Computed values

Within r2SCAN, a Zn atom (neighbours O at 1.97, 1.97 and 1.99 Å; H at 1.65 Å; nearest metal Zn at 2.78 Å; 1.65 Å from the defect) at an O vacancy holding one H (charge -1; as H on metal; the missing O was bonded to 1 In, 1 Ga and 2 Zn; nearest metals Zn at 1.9 Å, Zn at 1.9 Å, In at 2.5 Å, Ga at 2.9 Å and In at 3.4 Å) in amorphous In-Ga-Zn oxide (In:Ga:Zn = 1:1:2) (remark: such values missed their lab check; a learned potential made the glass; it may ionize in a larger cell; metals trap two of the electrons, and in HSE06 such forms are almost never as stable as charge +1; includes a lasting rearrangement of the glass) is found to have a ⁶⁷Zn quadrupolar coupling constant C_Q of 24.4 MHz and a ηQ of 0.01.

A Zn atom (bonded to 5 O; 2.30 Å from the defect) at interstitial H (charge -1; as a hydroxyl; nearest metals Zn at 2.3 Å, Ga at 2.3 Å, In at 2.5 Å, Ga at 2.8 Å and In at 2.8 Å) in amorphous InGaZnO4 (cooled at 3 K/ps) was studied in r2SCAN (remark: such values missed their lab check; a learned potential made the glass; it may ionize in a larger cell; metals trap two of the electrons, and in HSE06 such forms are almost never as stable as charge +1), where its ⁶⁷Zn quadrupolar coupling constant C_Q equals -25.9 MHz and its ηQ equals 0.48.

Within r2SCAN, a Zn atom (bonded to 4 O; 2.48 Å from the defect) at interstitial H (charge +1; as a hydroxyl; nearest metals Zn at 2.5 Å, In at 2.5 Å, Ga at 2.6 Å, Zn at 2.7 Å and Zn at 3.0 Å) in amorphous oxide with a metal composition of In:Ga:Zn = 5:1:6 (remark: such values missed their lab check; a learned potential made the glass; includes a lasting rearrangement of the glass) is found to have a ⁶⁷Zn quadrupolar coupling constant C_Q of 24.3 MHz and a ηQ of 0.44.

A Zn atom (bonded to 4 O at 1.87 to 2.13 Å) (the lower in coupling of 2 such) in amorphous oxide with a metal composition of In:Ga:Zn = 1:1:4 (quenched structure 2, no defects) was studied in HSE06 on r2SCAN geometries (remark: such values missed their lab check; a learned potential made the glass), where its ⁶⁷Zn quadrupolar coupling constant C_Q equals -32.2 MHz.

Within r2SCAN, a Zn atom (bonded to 4 O; to 5 O without the defect; 2.61 Å from the defect) at interstitial H (charge -1; as a hydroxyl; nearest metals Ga at 2.2 Å, Ga at 2.4 Å, Zn at 2.4 Å, Zn at 2.6 Å and Zn at 2.7 Å) in amorphous ternary oxide containing gallium and zinc in a mole ratio of 1 to 1 (remark: such values missed their lab check; a learned potential made the glass; metals trap two of the electrons, and in HSE06 such forms are almost never as stable as charge +1; includes a lasting rearrangement of the glass) is found to have a ⁶⁷Zn quadrupolar coupling constant C_Q of 15.4 MHz and a ηQ of 0.18.

A Zn atom (bonded to 4 O; 3.07 Å from the defect) at an O vacancy (charge +2; the missing O was bonded to 4 Zn; nearest metals Zn at 1.9 Å, Zn at 2.3 Å, Zn at 2.3 Å, Zn at 2.6 Å and Zn at 3.1 Å) in amorphous ternary oxide containing indium and zinc in a mole ratio of 1 to 5 was studied in HSE06 on r2SCAN geometries (remark: such values missed their lab check; a learned potential made the glass), where its ⁶⁷Zn quadrupolar coupling constant C_Q equals 21.2 MHz.

A Zn atom (bonded to 5 O; 3.90 Å from the defect) at an O vacancy (charge 0; the missing O was bonded to 1 In, 1 Ga and 1 Zn; nearest metals Ga at 1.6 Å, Zn at 1.6 Å, In at 2.0 Å, In at 3.5 Å and Ga at 3.6 Å) in amorphous In-Ga-Zn oxide (In:Ga:Zn = 2:1:2) was studied in r2SCAN (remark: such values missed their lab check; a learned potential made the glass; the sign means little, as η is near 1), where its ⁶⁷Zn quadrupolar coupling constant C_Q equals 5.4 MHz and its ηQ equals 0.95.

Within LAK on r2SCAN geometries, a Zn atom (bonded to 4 O at 1.89 to 2.21 Å) in amorphous oxide with a metal composition of In:Ga:Zn = 1:3:6 (quenched structure 3, no defects) (remark: such values missed their lab check; a learned potential made the glass) is found to have a ⁶⁷Zn quadrupolar coupling constant C_Q of 33.7 MHz.

A Zn atom (bonded to 4 O; 3.89 Å from the defect) at interstitial H (charge -1; as a hydroxyl; nearest metals In at 2.6 Å, In at 2.7 Å, In at 2.7 Å, Zn at 2.9 Å and Zn at 3.1 Å) in amorphous ternary oxide containing indium and zinc in a mole ratio of 1 to 1 was studied in LAK on r2SCAN geometries (remark: such values missed their lab check; a learned potential made the glass; metals trap two of the electrons, and in HSE06 such forms are almost never as stable as charge +1; includes a lasting rearrangement of the glass), where its ⁶⁷Zn quadrupolar coupling constant C_Q equals 38.1 MHz.

Within r2SCAN, a Zn atom (bonded to 4 O; 3.78 Å from the defect) at an O vacancy holding one H (charge +1; as H on metal; the missing O was bonded to 1 In and 3 Zn; nearest metals Zn at 2.0 Å, Zn at 2.0 Å, In at 2.4 Å, Zn at 2.4 Å and Zn at 3.2 Å) in amorphous ternary oxide containing indium and zinc in a mole ratio of 1 to 3 (remark: such values missed their lab check; a learned potential made the glass) is found to have a ⁶⁷Zn quadrupolar coupling constant C_Q of -12.5 MHz and a ηQ of 0.50.

Within HSE06 on r2SCAN geometries, a Zn atom (bonded to 4 O; 2.36 Å from the defect) at interstitial H (charge -1; as a hydroxyl; nearest metals Zn at 2.4 Å, Zn at 2.4 Å, In at 2.7 Å, In at 2.7 Å and Ga at 2.7 Å) in amorphous oxide with a metal composition of In:Ga:Zn = 5:1:3 (remark: such values missed their lab check; a learned potential made the glass; it may ionize in a larger cell; metals trap two of the electrons, and in HSE06 such forms are almost never as stable as charge +1) is found to have a ⁶⁷Zn quadrupolar coupling constant C_Q of -26.4 MHz.

A Zn atom (bonded to 4 O at 1.91 to 2.04 Å) in amorphous oxide with a metal composition of In:Ga:Zn = 4:2:3 (quenched structure 2, no defects) was studied in r2SCAN (remark: such values missed their lab check; a learned potential made the glass), where its ⁶⁷Zn quadrupolar coupling constant C_Q equals -19.1 MHz and its ηQ equals 0.33.

A Zn atom (bonded to 5 O; 3.42 Å from the defect) at an O vacancy holding one H (charge -1; as H on metal; the missing O was bonded to 1 In, 1 Ga and 2 Zn; nearest metals In at 1.9 Å, Ga at 1.9 Å, Zn at 2.4 Å, Zn at 2.4 Å and Zn at 3.4 Å) in amorphous oxide with a metal composition of In:Ga:Zn = 2:1:3 was studied in HSE06 on r2SCAN geometries (remark: such values missed their lab check; a learned potential made the glass; it may ionize in a larger cell; metals trap two of the electrons, and in HSE06 such forms are almost never as stable as charge +1), where its ⁶⁷Zn quadrupolar coupling constant C_Q equals -23.4 MHz.

A Zn atom (bonded to 4 O; 3.67 Å from the defect) at an O vacancy (charge +2; the missing O was bonded to 2 In and 2 Zn; nearest metals In at 2.0 Å, In at 2.2 Å, Zn at 2.7 Å, Zn at 3.2 Å and Zn at 3.7 Å) in amorphous oxide with a metal composition of In:Ga:Zn = 1:3:2 was studied in LAK on r2SCAN geometries (remark: such values missed their lab check; a learned potential made the glass), where its ⁶⁷Zn quadrupolar coupling constant C_Q equals 33.1 MHz.

A Zn atom (bonded to 4 O; 2.81 Å from the defect) at an O vacancy (charge 0; the missing O was bonded to 4 Zn; nearest metals Zn at 1.5 Å, Zn at 1.7 Å, Zn at 2.0 Å, Zn at 2.1 Å and Zn at 2.8 Å) in amorphous ternary oxide containing gallium and zinc in a mole ratio of 1 to 5 was studied in LAK on r2SCAN geometries (remark: such values missed their lab check; a learned potential made the glass), where its ⁶⁷Zn quadrupolar coupling constant C_Q equals -16.6 MHz.

A Zn atom (bonded to 4 O; 2.58 Å from the defect) at interstitial H (charge +1; as a hydroxyl; nearest metals Ga at 2.4 Å, Zn at 2.6 Å, In at 2.7 Å, Ga at 2.8 Å and In at 2.9 Å) in amorphous oxide with a metal composition of In:Ga:Zn = 2:2:1 was studied in HSE06 on r2SCAN geometries (remark: such values missed their lab check; a learned potential made the glass), where its ⁶⁷Zn quadrupolar coupling constant C_Q equals -37.4 MHz.

A Zn atom (bonded to 4 O; to 5 O without the defect; 3.95 Å from the defect) at an O vacancy (charge +2; the missing O was bonded to 2 In and 1 Ga; nearest metals In at 2.0 Å, In at 2.2 Å, Ga at 2.3 Å, In at 3.6 Å and Zn at 3.8 Å) in amorphous oxide with a metal composition of In:Ga:Zn = 10:1:1 was studied in r2SCAN (remark: such values missed their lab check; a learned potential made the glass; includes a lasting rearrangement of the glass), where its ⁶⁷Zn quadrupolar coupling constant C_Q equals 30.2 MHz and its ηQ equals 0.48.

A Zn atom (bonded to 5 O; 2.59 Å from the defect) at interstitial H (charge +1; as a hydroxyl; nearest metals Ga at 2.6 Å, Zn at 2.6 Å, Ga at 2.6 Å, Ga at 2.9 Å and Ga at 3.3 Å) in amorphous oxide with a metal composition of In:Ga:Zn = 2:3:1 was studied in LAK on r2SCAN geometries (remark: such values missed their lab check; a learned potential made the glass), where its ⁶⁷Zn quadrupolar coupling constant C_Q equals 8.7 MHz.